Simulation summary

* Mn2FeH6 (space group Fm-3m, cubic): r²SCAN theoretical density 4.65 g/cm3, signed distance to the hull of all other phases (positive above) -82 meV atom⁻¹, cohesive energy of the solid 2.90 eV atom⁻¹
* PrRuGe2 (space group Cmcm, orthorhombic): r²SCAN theoretical density 7.88 g/cm3, signed distance to the hull of all other phases (positive above) 75 meV atom⁻¹, DOS at E_F 0.61 per eV per atom
* BiAuO2 (space group C2/c), (10-1) surface: r²SCAN surface energy per unit area 0.4 J/m²
* CaSnSe2 (space group I41/amd, tetragonal): the study of doping limits (r²SCAN+rVV10, against HSE06's band edges) p-type pinning level E_pin − E_VBM -0.98 eV, E_CBM − E_pin for n-type doping 0.69 eV
* MnTiN2(001) slab (space group P4/nmm, tetragonal), slab: large: the study of adsorption in BEEF-vdW (on RPBE's structures) Bayesian error estimate σ for the adsorption energy of hydrogen (BEEF-vdW) 0.17 eV, BEEF-vdW ensemble spread in ΔE_ads(OH) 0.24 eV, BEEF-vdW ensemble uncertainty in the adsorption energy difference between H and OH 0.32 eV
* Li3Mg13Al13As4Se8S20 (space group P-42m, tetragonal): HSE06 calculated band-gap energy 3.6 eV
* LiIrTeO6 (space group P-31c, trigonal): r²SCAN theoretical density 6.66 g/cm3, signed distance to the hull of all other phases (positive above) 55 meV atom⁻¹, cohesive energy of the solid 4.24 eV atom⁻¹, DOS at E_F 0.19 per eV per atom
* AgCd4InTe2Se4 (space group C2, monoclinic): r²SCAN+rVV10 atomic volume 30 Å3/atom
* BaCu2VO5(001) slab (space group P212121, orthorhombic): the study of adsorption in HSE06 (starting from r²SCAN's structures) energy of adsorption of H2O from the Heyd–Scuseria–Ernzerhof (HSE06) functional -0.86 eV
* TlAuS2 (space group C2/m): HSE06 total magnetic moment per atom 0.0 μB/atom
* Ga2SiS2 (space group P-3m1, trigonal): r²SCAN+D4 direction-averaged CLTE at room temperature (full QHA with r2SCAN) 8.5 ppm/°C, absolute ratio of negative- to positive-Grüneisen mode contributions to thermal expansion at room temperature, calculated with r²SCAN 5 %, minimum eigenvalue of the thermal expansion tensor at room temperature calculated with r2SCAN 6.4 ppm/°C, maximum directional CTE α_max (r2SCAN, 300 K) 11.0 ppm/°C
* FeTi3TaO10 (space group Imma, orthorhombic), ion: O, by: vacancy, directions: 1: a learned potential (on structures that it relaxed and DFT didn't) (remark: here with no correction for the supercell's size) O vacancy migration barrier along the lowest-energy path (machine-learning potential) 0.02 eV
* chromium orthoborate(10-14) slab (space group R-3c, rhombohedral), slab: large: the study of adsorption in HSE06+D4 (starting from r²SCAN's structures) E_ads of OH (HSE06+D4) 1.01 eV
* Na3(OH)Te (space group R3m, rhombohedral): r²SCAN+rVV10 atomic volume 18 Å3/atom
* TaWFeCoGeSi(001) slab (space group P1, triclinic), no spin: r²SCAN (remark: may be polar) surface energy per unit area 3.0 J/m²
* magnesium disulfate (space group P-1, triclinic): DD-RSH-CAM offset of the lowest direct gap above the band gap calculated with DD-RSH-CAM 0.00 eV